Formula & Symmetry & Functional & Remark & Excess enthalpy over a mechanical mixture of P21/m NaAgF$_{2}$ and P21/m NaAuF$_{2}$ [meV per atom] \\
\hline
Na$_{2}$AgAuF$_{4}$ & Pm & PET-MAD-S 1.6 (machine-learned potential) & doubtful: the cell and its end members may not have kept one structure & 17.89 \\